Relaxed structures from a DFT study of CuZn (Pm-3m); in shear on (112) along [-1-11]

They can include metastable forms, forms that only their symmetry keeps from distorting, and reference structures, such as a clean host or a free molecule. Many lattices were held, and may come from another functional.

The crystal (CuZn), relaxed in r2SCAN with its shear strain held at 1.4% and its other strains free:
{"group": "C2/m", "cell": {"a": 4.107, "b": 4.11, "c": 2.947, "beta": 90.03}, "sites": [["Cu", "2a", 0, 0, 0], ["Zn", "2d", 0, 0.5, 0.5]]}

The crystal (CuZn), relaxed in r2SCAN with its shear strain held at 3.5% and its other strains free:
{"group": "C2/m", "cell": {"a": 4.076, "b": 4.084, "c": 2.989, "beta": 90.07}, "sites": [["Cu", "2a", 0, 0, 0], ["Zn", "2d", 0, 0.5, 0.5]]}

The crystal (CuZn), relaxed in r2SCAN with its shear strain held at 7% and its other strains free:
{"group": "C2/m", "cell": {"a": 4.026, "b": 4.038, "c": 3.06, "beta": 90.08}, "sites": [["Cu", "2a", 0, 0, 0], ["Zn", "2d", 0, 0.5, 0.5]]}

The crystal (CuZn), relaxed in r2SCAN with its shear strain held at 5.25% and its other strains free:
{"group": "C2/m", "cell": {"a": 4.05, "b": 4.062, "c": 3.023, "beta": 90.09}, "sites": [["Cu", "2a", 0, 0, 0], ["Zn", "2d", 0, 0.5, 0.5]]}

The crystal (CuZn), relaxed in r2SCAN with its shear strain held at 10.5% and its other strains free:
{"group": "C2/m", "cell": {"a": 3.981, "b": 3.989, "c": 3.134, "beta": 90.04}, "sites": [["Cu", "2a", 0, 0, 0], ["Zn", "2d", 0, 0.5, 0.5]]}

The crystal (CuZn), relaxed in r2SCAN with its shear strain held at 4.37% and its other strains free:
{"group": "C2/m", "cell": {"a": 4.063, "b": 4.073, "c": 3.006, "beta": 90.08}, "sites": [["Cu", "2a", 0, 0, 0], ["Zn", "2d", 0, 0.5, 0.5]]}

The crystal (CuZn), relaxed in r2SCAN with its shear strain held at 6.12% and its other strains free:
{"group": "C2/m", "cell": {"a": 4.038, "b": 4.05, "c": 3.041, "beta": 90.09}, "sites": [["Cu", "2a", 0, 0, 0], ["Zn", "2d", 0, 0.5, 0.5]]}

The crystal (CuZn), relaxed in r2SCAN with its shear strain held at 6.56% and its other strains free:
{"group": "C2/m", "cell": {"a": 4.032, "b": 4.044, "c": 3.051, "beta": 90.09}, "sites": [["Cu", "2a", 0, 0, 0], ["Zn", "2d", 0, 0.5, 0.5]]}

The crystal (CuZn), relaxed in r2SCAN with its shear strain held at 5.7% and its other strains free:
{"group": "C2/m", "cell": {"a": 4.044, "b": 4.056, "c": 3.033, "beta": 90.1}, "sites": [["Cu", "2a", 0, 0, 0], ["Zn", "2d", 0, 0.5, 0.5]]}

The crystal (CuZn), relaxed in PBEsol with its shear strain held at 1.4% and its other strains free:
{"group": "C2/m", "cell": {"a": 4.094, "b": 4.096, "c": 2.937, "beta": 90.02}, "sites": [["Cu", "2a", 0, 0, 0], ["Zn", "2d", 0, 0.5, 0.5]]}

The crystal (CuZn), relaxed in PBEsol with its shear strain held at 3.5% and its other strains free:
{"group": "C2/m", "cell": {"a": 4.063, "b": 4.069, "c": 2.979, "beta": 90.05}, "sites": [["Cu", "2a", 0, 0, 0], ["Zn", "2d", 0, 0.5, 0.5]]}

The crystal (CuZn), relaxed in PBEsol with its shear strain held at 7% and its other strains free:
{"group": "C2/m", "cell": {"a": 4.014, "b": 4.022, "c": 3.051, "beta": 90.06}, "sites": [["Cu", "2a", 0, 0, 0], ["Zn", "2d", 0, 0.5, 0.5]]}

The crystal (CuZn), relaxed in PBEsol with its shear strain held at 10.5% and its other strains free:
{"group": "Cmmm", "cell": {"a": 3.97, "b": 3.973, "c": 3.125}, "sites": [["Cu", "2a", 0, 0, 0], ["Zn", "2c", 0, 0.5, 0.5]]}

The crystal (CuZn), relaxed in PBEsol with its shear strain held at 4.37% and its other strains free:
{"group": "C2/m", "cell": {"a": 4.05, "b": 4.057, "c": 2.997, "beta": 90.06}, "sites": [["Cu", "2a", 0, 0, 0], ["Zn", "2d", 0, 0.5, 0.5]]}

The crystal (CuZn), relaxed in PBEsol with its shear strain held at 6.12% and its other strains free:
{"group": "C2/m", "cell": {"a": 4.026, "b": 4.034, "c": 3.033, "beta": 90.06}, "sites": [["Cu", "2a", 0, 0, 0], ["Zn", "2d", 0, 0.5, 0.5]]}

The crystal (CuZn), relaxed in PBEsol with its shear strain held at 5.25% and its other strains free:
{"group": "C2/m", "cell": {"a": 4.038, "b": 4.046, "c": 3.015, "beta": 90.06}, "sites": [["Cu", "2a", 0, 0, 0], ["Zn", "2d", 0, 0.5, 0.5]]}

The crystal (CuZn), relaxed in RPBE with its shear strain held at 1.4% and its other strains free:
{"group": "C2/m", "cell": {"a": 4.224, "b": 4.227, "c": 3.031, "beta": 90.03}, "sites": [["Cu", "2a", 0, 0, 0], ["Zn", "2d", 0, 0.5, 0.5]]}

The crystal (CuZn), relaxed in RPBE with its shear strain held at 3.5% and its other strains free:
{"group": "C2/m", "cell": {"a": 4.192, "b": 4.199, "c": 3.074, "beta": 90.06}, "sites": [["Cu", "2a", 0, 0, 0], ["Zn", "2d", 0, 0.5, 0.5]]}

The crystal (CuZn), relaxed in RPBE with its shear strain held at 7% and its other strains free:
{"group": "C2/m", "cell": {"a": 4.142, "b": 4.151, "c": 3.148, "beta": 90.06}, "sites": [["Cu", "2a", 0, 0, 0], ["Zn", "2d", 0, 0.5, 0.5]]}

The crystal (CuZn), relaxed in RPBE with its shear strain held at 10.5% and its other strains free:
{"group": "C2/m", "cell": {"a": 4.095, "b": 4.101, "c": 3.224, "beta": 90.03}, "sites": [["Cu", "2a", 0, 0, 0], ["Zn", "2d", 0, 0.5, 0.5]]}

The crystal (CuZn), relaxed in RPBE with its shear strain held at 2.45% and its other strains free:
{"group": "C2/m", "cell": {"a": 4.208, "b": 4.213, "c": 3.052, "beta": 90.05}, "sites": [["Cu", "2a", 0, 0, 0], ["Zn", "2d", 0, 0.5, 0.5]]}

The crystal (CuZn), relaxed in RPBE with its shear strain held at 2.98% and its other strains free:
{"group": "C2/m", "cell": {"a": 4.2, "b": 4.206, "c": 3.063, "beta": 90.06}, "sites": [["Cu", "2a", 0, 0, 0], ["Zn", "2d", 0, 0.5, 0.5]]}

The crystal (CuZn), relaxed in RPBE with its shear strain held at 5.25% and its other strains free:
{"group": "C2/m", "cell": {"a": 4.166, "b": 4.176, "c": 3.111, "beta": 90.07}, "sites": [["Cu", "2a", 0, 0, 0], ["Zn", "2d", 0, 0.5, 0.5]]}

The crystal (CuZn), relaxed in RPBE with its shear strain held at 4.37% and its other strains free:
{"group": "C2/m", "cell": {"a": 4.179, "b": 4.187, "c": 3.092, "beta": 90.06}, "sites": [["Cu", "2a", 0, 0, 0], ["Zn", "2d", 0, 0.5, 0.5]]}

The crystal (CuZn), relaxed in RPBE with its shear strain held at 6.12% and its other strains free:
{"group": "C2/m", "cell": {"a": 4.154, "b": 4.164, "c": 3.129, "beta": 90.06}, "sites": [["Cu", "2a", 0, 0, 0], ["Zn", "2d", 0, 0.5, 0.5]]}

The crystal (CuZn), relaxed in RPBE with its shear strain held at 5.68% and its other strains free:
{"group": "C2/m", "cell": {"a": 4.16, "b": 4.17, "c": 3.12, "beta": 90.07}, "sites": [["Cu", "2a", 0, 0, 0], ["Zn", "2d", 0, 0.5, 0.5]]}

The crystal (CuZn), relaxed in RPBE with its shear strain held at 4.88% and its other strains free:
{"group": "C2/m", "cell": {"a": 4.171, "b": 4.181, "c": 3.103, "beta": 90.07}, "sites": [["Cu", "2a", 0, 0, 0], ["Zn", "2d", 0, 0.5, 0.5]]}
